Computed values

Crystal, Symmetry, System, Functional, Volume per atom [Å^3/atom]
lutetium tungsten telluride (Lu2WTe6), No. 148, at 1.5 GPa, PBE, 30.1